{"compound": "clean ruthenium (0001) surface", "system": "reaction [C4H10O3P]* + HfI4 → I* + [C4H10O3P]HfI3* at a full inhibitor layer of butylphosphonic acid (bound by BuPO3H2 → PC4H10O3* + ½ H2; 5.7 per nm²), less one molecule per cell,, A = 1.57 nm², P = 10 Pa", "method": "transition-state theory on rev-vdW-DF2//r2SCAN+rVV10", "remark": "not checked against measurements; a chelated product may be lower; from a constrained structure, not a true saddle; includes a rearrangement of the surface; the reference layer relaxed to a lower form; the top may be a constrained point on the way into the layer; with estimated vibrations", "log10(net TOF / s⁻¹) at 150 °C, without competing reactions": -14.2, "log10(net TOF / s⁻¹) at 250 °C, without competing reactions": -11.6, "log10(net TOF / s⁻¹) at 350 °C, without competing reactions": -9.9}
{"compound": "a-SiO2 (4.1 OH/nm²)", "system": "reaction O-[C4H12NSi]* + MoOF4 → O-MoOF3* + [C4H12NSi]F at a full inhibitor layer of bis(dimethylamino)dimethylsilane (bound by SiMe2(NMe2)2 + H* → SiC4H12N* + C2H7N; 2.1 per nm²), less one molecule per cell,, A = 1.45 nm², P = 10 Pa", "method": "transition-state theory on r2SCAN+rVV10", "remark": "not checked against measurements; an unconfirmed saddle; one patch of a glass that a learned potential made; the reference layer relaxed to a lower form; the slab has a lower form; with estimated vibrations", "log10(net TOF / s⁻¹) at 250 °C, without competing reactions": -5.3, "log10(net TOF / s⁻¹) at 400 °C, without competing reactions": -4.3, "log10(net TOF / s⁻¹) at 550 °C, without competing reactions": -3.6}
{"compound": "a-Al2O3 (7.2 OH/nm²)", "system": "reaction [C4H9O3P]H* + Hf(NMe2)4 → [C4H9O3P]Hf(NMe2)3* + HNMe2 (Hf(NMe2)4 = tetrakis(dimethylamido)hafnium) at a full inhibitor layer of butylphosphonic acid (bound by BuPO3H2 + OH* → PC4H10O3* + H2O; 5.4 per nm²), A = 1.11 nm², P = 10 Pa", "method": "transition-state theory on HSE06-D3(BJ)//r2SCAN+rVV10", "remark": "not checked against measurements; a chelated product may be lower; a product has no bond to the surface, and might desorb; from a constrained structure, not a true saddle; one patch of a glass that a learned potential made; other bonds change too; the reference layer relaxed to a lower form; the slab has a lower form; the top may be a constrained point on the way into the layer; with estimated vibrations", "log10(net TOF / s⁻¹) at 150 °C, without competing reactions": -12.3, "log10(net TOF / s⁻¹) at 250 °C, without competing reactions": -11.0, "log10(net TOF / s⁻¹) at 350 °C, without competing reactions": -10.1}
{"compound": "clean tungsten (110) surface", "system": "reaction Hf(NMe2)4 → Hf(NMe2)3* + NMe2* (Hf(NMe2)4 = tetrakis(dimethylamido)hafnium) at a full inhibitor layer of C6H6 (bound by C6H6 → C6H5* + ½ H2; 2.7 per nm²), A = 1.48 nm², P = 10 Pa", "method": "transition-state theory on r2SCAN+rVV10", "remark": "not checked against measurements; from a constrained structure, not a true saddle; the final products' energy is unknown; the inhibitors move aside, over an unknown barrier; with estimated vibrations", "log10(net TOF / s⁻¹) at 150 °C, without competing reactions": -31.6, "log10(net TOF / s⁻¹) at 250 °C, without competing reactions": -26.9, "log10(net TOF / s⁻¹) at 350 °C, without competing reactions": -23.7}
{"compound": "a-HfO2 (6.7 OH/nm²)", "system": "reaction O-H* + Hf(NMe2)4 → O-Hf(NMe2)3* + HNMe2 (Hf(NMe2)4 = tetrakis(dimethylamido)hafnium) at a full inhibitor layer of 3-hexyne (bound by hexyne + H* → C6H11*; 2.5 per nm²), less one molecule per cell,, A = 1.19 nm², P = 10 Pa", "method": "transition-state theory on r2SCAN+rVV10", "remark": "not checked against measurements; one patch of a glass that a learned potential made; with estimated vibrations", "log10(net TOF / s⁻¹) at 150 °C, without competing reactions": 1.9, "log10(net TOF / s⁻¹) at 250 °C, without competing reactions": 0.2, "log10(net TOF / s⁻¹) at 350 °C, without competing reactions": -1.0}
{"compound": "amorphous Si3N4 with 4.3 NH2 and 4.3 NH per nm²", "system": "reaction [C2H3O2]* + Hf(NO3)4 → NO3* + [C2H3O2]Hf(NO3)3 at a full inhibitor layer of acetic acid (bound by AcOH + NH2* → C2H3O2* + NH3; 4.3 per nm²), 1.16 nm² cell, gas at 10 Pa", "method": "transition-state theory on r2SCAN+rVV10", "remark": "not checked against measurements; from a constrained structure, not a true saddle; its edge-sharing tetrahedra may be unusually reactive; one patch of a glass that a learned potential made; the slab has a lower form; with estimated vibrations", "log10(net TOF / s⁻¹) at 150 °C, without competing reactions": -21.1, "log10(net TOF / s⁻¹) at 250 °C, without competing reactions": -17.7, "log10(net TOF / s⁻¹) at 350 °C, without competing reactions": -15.5}
{"compound": "bare Cu(111)", "system": "reaction Hf(MeCp)2Me(OMe) → Hf(MeCp)2(OMe)* + Me* (Hf(MeCp)2Me(OMe) = methoxo(methyl)bis(methylcyclopentadienyl)hafnium) at a full inhibitor layer of butanethiol (bound by BuSH → C4H9S* + ½ H2; 6.1 per nm²), less one molecule per cell,, 1.48 nm² cell, gas at 10 Pa", "method": "transition-state theory on rev-vdW-DF2//r2SCAN+rVV10", "remark": "not checked against measurements; a lower path may exist; a product has no bond to the surface, and might desorb; a surface atom is drawn up, over an unknown barrier; an unconfirmed saddle; the product can fall back, so it assumes a further step that takes 1 s; with estimated vibrations", "log10(net TOF / s⁻¹) at 150 °C, without competing reactions": -32.7, "log10(net TOF / s⁻¹) at 250 °C, without competing reactions": -27.5, "log10(net TOF / s⁻¹) at 350 °C, without competing reactions": -25.3}